Simulation summary

- In5Bi2Te (Fmm2, No. 42): DFT (r2SCAN) E_form -0.09 eV/atom
- CaMg14MnO16 (P4/mmm, No. 123): r²SCAN+U shear modulus G 122 GPa, E 292 GPa
- Sr2Pt3ZnSi4 (P-4m2, No. 115): r²SCAN+rVV10 E_form -0.84 eV/atom
- PdS2 (C2/c, No. 15), (1 0 -1) surface: DFT (r2SCAN) (remark: may be polar) surface formation energy 1.19 J/m²
- LiCl (P63mc): DD-r²SCANH smallest vertical gap relative to the band gap E_g, both from DD-r2SCANH 0.00 eV
- MgZnSnO4 (Imma, No. 74): hybrid DFT (HSE06) net magnetization 0.00 Bohr magnetons per atom
- CoHf6N4 (Cmcm, No. 63): r²SCAN+rVV10 E_form -1.57 eV/atom
- BiMnS2Cl (Pnma): Boltzmann equation in r²SCAN wave-like tunneling fraction of the lattice thermal conductivity at 300 K from the Boltzmann transport equation with r2SCAN 15.94 %, average relative linewidth ⟨Γ/ω⟩ at 300 K from the r2SCAN phonon Boltzmann equation 4.66 %